Computed values

Q: What does r²SCAN+rVV10 give for hydroxylated monoclinic HfO2(-111) (2.3 terminal OH and 2.3 bridging OH per nm²) with adsorbed C2H4 (adsorbed as the whole molecule, 0.76 per square nanometre)?
A: The shortest bond from adsorbate C to surface Hf is 3.04 Å, the largest Δd(C-C) on adsorption is 0.007 Å and the largest-magnitude change in C-H bond length on adsorption (signed) is -0.002 Å.